| crystal | case | functional | remark | thermochemical threshold Eth(0 K) [eV] |
|---|---|---|---|---|
| gas-phase ion-pair formation e⁻ + ZrEtCl → ZrCl⁺ + C2H5⁻ + e⁻ | - | r²SCAN-D4//ωB97X-D3(BJ) | not checked against measurements; a ground state's spin is unsure | 9.88 |
| the gas-phase ion-pair formation e⁻ + Co(O)H2 → Co(O)H⁺ (rearranged) + H⁻ + e⁻ | - | ωB97M-V//ωB97X-D3(BJ) | not checked against measurements; unsure, as CCSD(T) disagrees; a species has a lower, rearranged form; the neutral has a lower form | 7.00 |
| electron-induced loss of a singly charged chlorine cation from gas-phase FeCl₂(CO)₄ leaving neutral FeCl(CO)₄ and 2 free electrons | - | ωB97M-V//ωB97X-D3(BJ) | not checked against measurements; far from the other functionals; the double hybrid and the other functionals disagree | 15.75 |
| gas-phase dissociative electron attachment e⁻ + NMe2 → MeN=CH2 + H⁻ | parent molecule: dimethylaminyl radical | PBE0-D3(BJ)//ωB97X-D3(BJ) | not checked against measurements | 0.98 |
| the gas-phase dissociative electron attachment e⁻ + Pt(CO)2(PF3) → Pt(CO)2⁻ + PF3 | - | ωB97M-V//ωB97X-D3(BJ) | not checked against measurements | 0.23 |
| the gas-phase dissociative ionization e⁻ + GaMe2(NHtBu) → GaMe2 + NHtBu⁺ (rearranged) + 2 e⁻ | - | r²SCAN-D4//ωB97X-D3(BJ) | not checked against measurements | 8.51 |
| the gas-phase ion-pair formation e⁻ + NbBr → Nb⁺ + Br⁻ + e⁻ | - | CCSD(T)//ωB97X-D3(BJ) | not checked against measurements; an atom's spin-orbit lowering may be too small | 7.39 |
| gas-phase dissociative ionization e⁻ + SiCl3(NHMe) → SiCl2(NHMe) + Cl⁺ + 2 e⁻ | - | CCSD(T)//ωB97X-D3(BJ) | not checked against measurements | 17.67 |
| the gas-phase dissociative electron attachment e⁻ + RhClBr → RhBr + Cl⁻ | - | CCSD(T)//ωB97X-D3(BJ) | not checked against measurements | -0.45 |
| gas-phase negative-ion formation process BeO + e⁻ → O⁻ + Be | - | ωB97M-V//ωB97X-D3(BJ) | not checked against measurements | 3.01 |
| electron-induced loss of a singly charged fluorine cation from gas-phase IrFCl₂ leaving neutral IrCl₂ and 2 free electrons | - | r²SCAN-D4//ωB97X-D3(BJ) | not checked against measurements | 20.98 |
| electron-induced loss of a singly charged iodine cation from gas-phase MoO₂ClI leaving neutral MoO₂Cl and 2 free electrons | - | B2GP-PLYP-D3(BJ)//ωB97X-D3(BJ) | not checked against measurements; includes a large, rough spin-orbit shift | 13.42 |
| dissociative electron attachment to gas-phase WO(OH) forming OH⁻ and WO | - | CCSD(T)//ωB97X-D3(BJ) | not checked against measurements; a ground state's spin is unsure | 2.95 |
| the gas-phase dissociative ionization e⁻ + CF2ClBr → CFClBr + F⁺ + 2 e⁻ | - | r²SCAN-D4//ωB97X-D3(BJ) | - | 22.25 |
| gas-phase dissociative electron attachment e⁻ + SnMeEt → SnEt + CH3⁻ | - | ωB97M-V//ωB97X-D3(BJ) | not checked against measurements | 2.33 |
| the gas-phase dissociative electron attachment e⁻ + [LiH]2 → LiH⁻ + LiH | - | B2GP-PLYP-D3(BJ)//ωB97X-D3(BJ) | not checked against measurements | 1.70 |